The initial uptake of RuO4 after the inhibitor acetic acid (100 Pa; a full layer wherever it stays) on bare Ru(0001) versus amorphous SiO2 with 4.1 OH per nm² (precursor at 10 Pa) was studied in transition-state theory on r²SCAN+rVV10 (no better than guessing on published processes) (remark: this method missed its lab check on sticking probabilities; first steps on ideal surfaces, not a film's selectivity; one patch of a glass that a learned potential made; the limits are for a further step that takes 1 s or no time; the slab has a lower form; this approach missed its lab check on selectivity; uptake on Ru(0001) is rough), where its minimum log10 ratio of the uptake rate on Ru(0001) to that on SiO2 at 150 °C equals 6.1, its minimum log10 ratio of the uptake rate on Ru(0001) to that on SiO2 at 250 °C equals 4.7, its upper limit of the common logarithm of the uptake rate on Ru(0001) divided by that on SiO2, 150 °C equals 13.3 and its upper limit of the common logarithm of the uptake rate on Ru(0001) divided by that on SiO2, 250 °C equals 9.9.